Relaxed structures from a DFT study of interstitial Ni at the Ga core of the 30° Shockley partial in GaP (F-43m)

They can include metastable forms and reference structures, such as a clean host or a free molecule. Learned potentials proposed many of the starting structures, and made any amorphous part.

The defect in the dipole's cell (Ga288NiP288, charge -2), relaxed in r2SCAN:
577
Lattice="20.6184 -18.908 0.9328 19.5518 18.908 -0.8187 0 0 15.4207" pbc="T T T"
P 12.014 9.037 -0.348
Ga 27.626 9.84 -0.27
P 16.533 5.889 -0.18
Ga 25.442 6.678 -0.196
P 18.741 9.032 -0.155
P 25.415 9.033 -0.197
Ga 14.259 9.813 -0.224
P 14.286 12.18 -0.195
Ga 23.288 3.534 -0.096
P 23.225 5.891 -0.146
Ga 18.762 6.672 -0.146
Ga 20.968 9.818 -0.148
P 20.973 12.177 -0.111
Ga 16.527 12.967 -0.121
Ga 23.197 12.967 -0.136
P 23.22 15.323 -0.06
Ga 14.612 0.379 0.029
P 16.585 15.328 -0.034
Ga 18.823 16.131 -0.009
P 12.455 -0.449 0.072
Ga 25.819 -2.743 0.219
P 30.364 -3.424 0.326
Ga 12.492 -2.809 0.26
Ga 10.326 -6.06 0.451
Ga 30.424 -5.817 0.485
P 10.348 -3.752 0.455
P 8.074 -6.732 0.579
Ga 5.881 -2.779 0.705
Ga 32.825 -2.744 0.84
P 5.921 -0.411 0.884
Ga 3.768 0.412 0.953
P 39.592 -0.407 1.072
Ga 37.402 0.398 1.128
Ni 30.944 -1.373 1.15
P 32.925 -0.358 1.24
P 4.059 2.767 1.169
Ga 6.344 3.512 1.247
P 6.388 5.888 1.329
Ga 33.174 3.606 1.448
P 33.205 5.954 1.489
Ga 8.643 6.65 1.494
P 9.216 -0.62 1.627
P 10.986 2.681 1.613
P 30.954 2.913 1.607
Ga 28.759 6.734 1.612
P 28.747 9.075 1.634
Ga 10.893 9.856 1.553
Ga 13.21 3.515 1.721
P 13.162 5.883 1.651
P 26.56 5.902 1.724
Ga 15.398 6.669 1.733
P 15.386 9.033 1.716
Ga 24.305 9.821 1.74
P 28.894 -0.422 1.835
P 17.73 2.746 1.83
P 24.406 2.748 1.836
Ga 19.949 3.531 1.842
Ga 26.615 3.541 1.774
P 19.888 5.89 1.789
Ga 22.11 6.675 1.782
P 22.083 9.033 1.775
Ga 17.621 9.817 1.77
P 17.637 12.179 1.807
P 24.303 12.175 1.773
Ga 19.868 12.969 1.826
Ga 24.536 0.389 1.934
P 19.912 15.329 1.907
Ga 22.139 16.133 1.89
P 15.69 -0.406 1.99
P 22.326 -0.402 1.975
Ga 11.319 0.345 1.953
Ga 17.882 0.39 1.967
P 17.998 -16.14 2.128
Ga 20.224 -15.343 2.099
P 20.233 -3.543 2.107
Ga 15.787 -2.764 2.115
Ga 22.454 -2.76 2.108
P 20.292 -12.981 2.169
Ga 15.867 -12.178 2.227
Ga 22.526 -12.196 2.182
P 22.548 -9.834 2.204
Ga 18.09 -9.042 2.206
P 18.069 -6.685 2.19
P 24.776 -6.693 2.219
Ga 13.624 -5.927 2.249
Ga 20.29 -5.902 2.172
P 13.592 -3.574 2.193
P 26.957 -3.542 2.196
P 15.87 -9.824 2.251
Ga 24.786 -9.057 2.251
Ga 27.013 -5.904 2.285
Ga 9.215 -2.899 2.325
Ga 29.197 -2.785 2.274
Ga 30.93 0.704 2.335
P 29.279 -9.869 2.386
Ga 11.432 -9.098 2.362
P 11.43 -6.766 2.375
P 31.538 -6.664 2.448
Ga 6.969 -5.941 2.525
P 6.981 -3.596 2.586
Ga 33.797 -5.931 2.666
P 33.876 -3.574 2.771
Ga 36.122 -2.776 2.848
Ga 7.237 0.331 2.752
P 2.678 -0.406 2.857
Ga 0.5 0.404 2.914
P 36.308 -0.412 3.044
Ga 34.116 0.388 3.163
P 7.514 2.683 3.161
P 34.247 2.77 3.345
P 9.776 5.83 3.45
Ga 32.099 6.739 3.437
Ga 9.794 3.43 3.481
P 29.859 6.035 3.546
P 12.016 9.042 3.508
Ga 29.887 3.715 3.553
Ga 12.012 6.658 3.553
Ga 14.261 9.817 3.636
Ga 27.634 9.845 3.58
P 14.365 2.741 3.688
P 27.736 2.754 3.69
Ga 16.589 3.53 3.737
P 16.534 5.891 3.676
P 23.23 5.893 3.708
Ga 18.763 6.673 3.71
Ga 25.447 6.687 3.657
P 18.744 9.034 3.699
P 25.419 9.042 3.656
Ga 20.972 9.822 3.707
P 14.287 12.183 3.672
P 20.981 12.181 3.742
Ga 16.528 12.969 3.741
Ga 23.207 12.976 3.715
Ga 27.839 0.364 3.811
P 21.073 2.745 3.782
Ga 23.286 3.533 3.757
P 16.591 15.331 3.839
P 23.246 15.333 3.784
P 12.352 -0.42 3.94
P 18.989 -0.399 3.913
P 25.628 -0.401 3.89
Ga 14.537 0.383 3.882
Ga 21.198 0.387 3.889
Ga 18.829 16.132 3.858
P 21.324 -16.138 4.017
Ga 23.572 -15.345 4.033
Ga 19.104 -2.756 4.023
Ga 16.905 -15.342 4.077
P 16.964 -12.979 4.14
P 23.639 -12.982 4.109
Ga 19.187 -12.193 4.107
P 19.202 -9.832 4.131
Ga 21.429 -9.049 4.13
P 21.413 -6.688 4.108
Ga 16.947 -5.899 4.117
Ga 23.644 -5.908 4.132
P 16.893 -3.542 4.056
P 23.586 -3.548 4.058
Ga 12.455 -2.778 4.101
Ga 25.813 -2.753 4.09
Ga 25.891 -12.217 4.179
P 25.916 -9.844 4.19
Ga 14.756 -9.039 4.189
P 14.733 -6.687 4.18
P 28.169 -6.677 4.24
P 12.541 -9.826 4.286
Ga 28.16 -9.058 4.291
Ga 10.303 -5.952 4.287
P 10.28 -3.617 4.276
P 30.439 -3.484 4.261
P 8.078 -6.719 4.429
Ga 30.415 -5.863 4.351
Ga 5.915 -2.758 4.552
Ga 32.722 -2.741 4.67
P 6.029 -0.396 4.677
Ga 3.848 0.394 4.758
Ga 30.994 0.646 4.791
P 39.58 -0.406 4.952
Ga 37.379 0.396 5.01
P 4.077 2.758 5.011
P 33.035 -0.417 5.093
Ga 6.362 3.493 5.084
P 6.396 5.876 5.172
Ga 33.187 3.624 5.291
P 33.209 5.967 5.343
Ga 8.647 6.647 5.344
P 30.985 2.897 5.442
Ga 10.896 9.845 5.416
P 9.081 -0.549 5.541
P 10.978 2.689 5.479
P 13.161 5.886 5.508
Ga 28.754 6.757 5.497
P 28.741 9.098 5.504
Ga 13.197 3.516 5.581
Ga 26.609 3.547 5.605
P 19.887 5.889 5.644
P 26.559 5.91 5.578
Ga 15.397 6.669 5.59
Ga 22.109 6.675 5.635
P 15.391 9.033 5.573
P 22.084 9.033 5.63
Ga 17.626 9.818 5.625
Ga 24.306 9.824 5.594
P 24.303 12.177 5.627
P 29.057 -0.356 5.734
P 17.723 2.747 5.687
P 24.401 2.751 5.689
Ga 19.944 3.529 5.698
P 17.647 12.179 5.662
Ga 19.88 12.972 5.68
Ga 22.17 16.137 5.74
P 15.634 -0.396 5.848
P 22.308 -0.404 5.832
Ga 11.165 0.335 5.844
Ga 17.845 0.389 5.82
Ga 24.51 0.391 5.801
P 19.938 15.332 5.762
P 17.997 -16.143 5.988
Ga 20.226 -15.346 5.957
P 20.294 -12.983 6.026
Ga 22.528 -12.196 6.038
P 18.066 -6.683 6.044
Ga 20.288 -5.902 6.027
P 13.552 -3.544 6.049
P 20.227 -3.544 5.962
P 26.992 -3.522 6.046
Ga 15.756 -2.753 5.971
Ga 22.447 -2.761 5.963
Ga 15.871 -12.172 6.081
P 15.871 -9.819 6.106
P 22.552 -9.832 6.06
Ga 24.791 -9.051 6.103
Ga 18.09 -9.04 6.062
P 24.785 -6.685 6.073
Ga 13.603 -5.898 6.106
Ga 27.024 -5.891 6.14
Ga 29.234 -2.695 6.098
P 29.281 -9.874 6.242
Ga 11.413 -9.036 6.22
P 11.391 -6.686 6.231
Ga 9.168 -2.754 6.207
P 31.536 -6.683 6.311
Ga 6.966 -5.934 6.376
P 6.98 -3.597 6.44
Ga 33.784 -5.915 6.522
P 33.825 -3.549 6.617
Ga 7.267 0.361 6.638
Ga 36.089 -2.769 6.701
P 2.761 -0.402 6.695
Ga 0.565 0.399 6.758
P 36.261 -0.404 6.931
P 7.491 2.716 7.033
Ga 34.054 0.418 7.059
P 34.235 2.784 7.2
Ga 9.773 3.448 7.331
P 9.774 5.842 7.308
Ga 32.089 6.737 7.285
Ga 29.886 3.61 7.395
P 29.871 5.965 7.392
Ga 12.012 6.657 7.413
P 12.02 9.038 7.369
Ga 27.628 9.869 7.441
P 14.353 2.741 7.547
P 27.707 2.776 7.538
P 16.531 5.889 7.533
Ga 25.444 6.688 7.512
P 25.419 9.047 7.513
Ga 14.262 9.819 7.488
P 14.289 12.187 7.518
Ga 27.868 0.422 7.617
P 21.071 2.745 7.637
Ga 16.58 3.527 7.596
Ga 23.286 3.537 7.612
P 23.227 5.896 7.563
Ga 18.761 6.672 7.565
P 18.745 9.033 7.556
Ga 20.974 9.822 7.563
P 20.986 12.183 7.599
Ga 16.532 12.969 7.59
Ga 23.213 12.979 7.573
P 23.256 15.337 7.648
P 25.659 -0.393 7.721
Ga 21.181 0.387 7.741
P 16.591 15.329 7.676
Ga 18.836 16.131 7.702
P 12.279 -0.408 7.823
P 18.973 -0.4 7.758
Ga 14.483 0.384 7.762
P 21.342 -16.14 7.866
Ga 23.588 -15.351 7.877
Ga 16.903 -15.345 7.934
P 16.878 -3.542 7.903
P 23.593 -3.544 7.906
Ga 19.091 -2.757 7.873
Ga 25.822 -2.748 7.933
P 16.963 -12.981 7.994
P 23.647 -12.986 7.961
Ga 19.187 -12.195 7.962
Ga 25.896 -12.216 8.021
P 19.204 -9.833 7.984
P 25.918 -9.843 8.04
Ga 14.749 -9.038 8.04
Ga 21.431 -9.049 7.983
P 14.722 -6.684 8.026
P 21.416 -6.688 7.96
Ga 16.939 -5.899 7.967
Ga 23.646 -5.905 7.984
Ga 12.421 -2.757 7.976
P 12.53 -9.82 8.127
Ga 28.162 -9.056 8.144
P 28.168 -6.674 8.096
P 30.427 -3.456 8.103
Ga 10.27 -5.876 8.17
Ga 30.409 -5.844 8.195
P 10.221 -3.522 8.175
P 8.066 -6.698 8.292
Ga 5.933 -2.772 8.41
Ga 32.695 -2.706 8.542
P 6.101 -0.409 8.55
Ga 3.905 0.397 8.629
P 39.624 -0.409 8.784
Ga 37.428 0.395 8.837
P 32.863 -0.359 8.946
P 4.081 2.764 8.869
Ga 6.348 3.535 8.939
P 6.391 5.905 9.029
Ga 33.164 3.604 9.158
P 33.201 5.953 9.19
Ga 8.646 6.656 9.203
P 10.951 2.686 9.33
P 30.951 2.889 9.323
Ga 28.757 6.748 9.325
P 28.742 9.091 9.345
Ga 10.895 9.854 9.269
Ga 13.183 3.503 9.441
P 13.155 5.876 9.369
P 26.559 5.91 9.432
Ga 15.392 6.665 9.446
P 15.387 9.031 9.426
P 17.721 2.744 9.542
P 24.403 2.751 9.543
Ga 26.61 3.549 9.48
P 19.885 5.888 9.5
Ga 22.108 6.676 9.492
P 22.084 9.034 9.486
Ga 17.623 9.818 9.48
Ga 24.305 9.825 9.451
P 17.644 12.181 9.516
P 24.304 12.179 9.489
Ga 19.878 12.973 9.535
P 28.882 -0.39 9.583
Ga 24.526 0.392 9.636
Ga 19.942 3.529 9.553
P 19.933 15.334 9.616
Ga 22.167 16.139 9.597
P 15.638 -0.401 9.696
P 22.318 -0.403 9.671
Ga 11.109 0.338 9.746
Ga 17.844 0.386 9.67
P 18.009 -16.144 9.837
Ga 20.236 -15.348 9.806
P 20.226 -3.546 9.807
Ga 15.752 -2.757 9.824
Ga 22.444 -2.761 9.808
P 20.298 -12.985 9.878
Ga 15.865 -12.18 9.934
Ga 22.532 -12.2 9.889
P 22.551 -9.836 9.913
Ga 18.088 -9.044 9.912
P 18.066 -6.687 9.891
P 24.778 -6.693 9.927
Ga 20.287 -5.904 9.877
P 13.548 -3.549 9.901
P 26.967 -3.537 9.9
Ga 29.199 -2.71 9.945
P 15.868 -9.825 9.953
Ga 24.789 -9.057 9.956
Ga 13.602 -5.901 9.959
Ga 27.013 -5.9 9.996
Ga 30.933 0.629 9.951
P 29.281 -9.866 10.099
Ga 11.411 -9.037 10.063
P 11.388 -6.687 10.075
P 31.534 -6.671 10.157
Ga 6.968 -5.93 10.246
Ga 9.175 -2.752 10.191
P 6.982 -3.59 10.318
Ga 33.786 -5.915 10.366
P 33.834 -3.551 10.456
Ga 36.103 -2.78 10.545
Ga 7.2 0.381 10.521
P 2.769 -0.399 10.55
Ga 0.564 0.398 10.612
P 36.329 -0.42 10.746
P 9.263 -0.53 10.819
Ga 34.138 0.357 10.845
P 7.456 2.735 10.88
P 34.246 2.749 11.041
Ga 32.094 6.734 11.13
Ga 9.746 3.434 11.183
P 9.767 5.834 11.167
P 12.015 9.038 11.223
Ga 29.883 3.702 11.259
P 29.856 6.025 11.25
Ga 12.004 6.653 11.268
Ga 14.258 9.818 11.341
Ga 27.632 9.843 11.296
P 14.355 2.724 11.403
P 27.722 2.763 11.399
P 16.529 5.886 11.388
P 23.228 5.892 11.417
Ga 18.759 6.67 11.421
Ga 25.444 6.688 11.366
P 18.742 9.031 11.41
P 25.417 9.042 11.368
Ga 20.97 9.82 11.418
P 14.285 12.186 11.368
Ga 16.527 12.968 11.446
Ga 23.206 12.975 11.431
Ga 27.79 0.38 11.521
P 21.072 2.744 11.489
Ga 16.578 3.524 11.451
Ga 23.284 3.533 11.466
P 20.98 12.181 11.454
P 16.586 15.33 11.534
P 23.244 15.335 11.509
P 18.994 -0.402 11.599
P 25.596 -0.403 11.598
Ga 14.535 0.365 11.635
Ga 21.198 0.385 11.587
Ga 18.827 16.132 11.555
P 21.339 -16.14 11.724
Ga 23.584 -15.351 11.735
P 16.893 -3.548 11.748
Ga 19.103 -2.759 11.723
P 12.345 -0.421 11.701
Ga 16.903 -15.351 11.78
P 16.962 -12.986 11.845
P 23.646 -12.985 11.817
Ga 19.186 -12.198 11.813
P 19.2 -9.836 11.836
Ga 21.428 -9.052 11.836
P 21.41 -6.692 11.814
Ga 16.947 -5.903 11.817
Ga 23.64 -5.912 11.839
P 23.571 -3.553 11.756
Ga 12.445 -2.772 11.846
Ga 25.791 -2.755 11.782
Ga 25.892 -12.207 11.882
P 25.916 -9.836 11.899
Ga 14.755 -9.044 11.889
P 14.733 -6.693 11.871
P 30.424 -3.445 11.944
P 12.54 -9.831 11.963
Ga 28.161 -9.05 12.001
P 28.169 -6.669 11.95
Ga 30.409 -5.833 12.043
Ga 10.3 -5.953 12.052
P 10.269 -3.622 12.079
P 8.075 -6.723 12.15
Ga 5.917 -2.767 12.273
Ga 32.711 -2.734 12.384
P 6.04 -0.4 12.434
Ga 30.994 0.621 12.433
Ga 3.856 0.4 12.516
P 39.597 -0.406 12.636
Ga 37.396 0.395 12.707
P 4.067 2.766 12.733
P 33.042 -0.417 12.787
Ga 6.334 3.538 12.798
P 6.386 5.906 12.89
Ga 33.183 3.607 12.988
P 33.207 5.953 13.037
P 30.984 2.867 13.135
Ga 8.642 6.656 13.058
Ga 10.892 9.859 13.122
P 10.931 2.651 13.187
P 13.146 5.86 13.221
Ga 28.754 6.741 13.204
P 28.745 9.08 13.211
Ga 13.178 3.48 13.291
Ga 26.601 3.55 13.315
P 26.554 5.909 13.287
Ga 15.386 6.656 13.299
Ga 22.11 6.673 13.345
P 15.382 9.024 13.279
P 22.08 9.03 13.341
Ga 17.618 9.811 13.335
Ga 24.302 9.815 13.307
P 24.295 12.167 13.344
P 29.041 -0.343 13.418
P 17.732 2.744 13.394
P 24.397 2.749 13.399
Ga 19.95 3.53 13.407
P 19.888 5.889 13.354
P 17.638 12.174 13.37
Ga 19.87 12.968 13.39
P 15.713 -0.412 13.543
P 22.3 -0.407 13.539
Ga 17.898 0.388 13.522
Ga 24.498 0.389 13.514
P 19.918 15.329 13.469
Ga 22.145 16.135 13.452
Ga 11.145 0.307 13.63
P 17.999 -16.142 13.694
Ga 20.228 -15.346 13.662
P 20.294 -12.983 13.734
Ga 22.528 -12.197 13.745
P 18.067 -6.687 13.747
Ga 20.287 -5.905 13.734
P 13.591 -3.578 13.747
P 20.228 -3.547 13.666
P 26.952 -3.523 13.735
Ga 15.787 -2.769 13.678
Ga 22.448 -2.763 13.67
Ga 15.869 -12.18 13.785
P 15.87 -9.826 13.808
P 22.55 -9.833 13.769
Ga 24.788 -9.052 13.816
Ga 18.089 -9.044 13.767
P 24.781 -6.687 13.784
Ga 13.626 -5.93 13.812
Ga 27.018 -5.888 13.849
Ga 29.174 -2.685 13.769
Ga 11.432 -9.102 13.916
P 11.433 -6.772 13.924
P 29.28 -9.866 13.955
P 31.531 -6.663 14.01
Ga 6.96 -5.958 14.095
Ga 9.181 -2.903 14.067
Ga 33.787 -5.926 14.224
P 6.956 -3.617 14.175
P 33.839 -3.564 14.308
Ga 36.098 -2.767 14.403
P 2.711 -0.402 14.41
Ga 7.067 0.381 14.425
Ga 0.527 0.403 14.464
P 36.271 -0.403 14.624
Ga 34.062 0.41 14.748
P 7.456 2.721 14.737
P 9.157 -0.615 14.753
P 34.235 2.782 14.904
Ga 9.759 3.434 15.044
P 9.765 5.83 15.02
Ga 32.098 6.708 14.991
Ga 29.885 3.595 15.086
P 29.874 5.95 15.098
Ga 12.005 6.652 15.119
P 27.702 2.779 15.245
Ga 27.868 0.429 15.31
P 14.371 2.73 15.251
P 21.075 2.743 15.348
Ga 16.592 3.529 15.3
P 25.657 -0.389 15.431
P 18.998 -0.402 15.474
Ga 21.199 0.385 15.459
P 21.329 -16.137 15.581
Ga 16.901 -15.343 15.64
Ga 23.574 -15.343 15.595
P 16.902 -3.552 15.614
P 23.591 -3.543 15.619
Ga 19.11 -2.76 15.585
P 16.96 -12.979 15.703
P 23.641 -12.98 15.674
Ga 19.185 -12.194 15.67
Ga 25.891 -12.211 15.745
P 19.201 -9.831 15.694
Ga 14.756 -9.056 15.749
Ga 21.429 -9.048 15.693
P 14.74 -6.703 15.736
P 21.413 -6.686 15.671
Ga 16.952 -5.908 15.678
Ga 23.645 -5.905 15.695
P 12.544 -9.857 15.834
P 25.917 -9.837 15.757
P 28.176 -6.66 15.805
Ga 28.162 -9.044 15.855
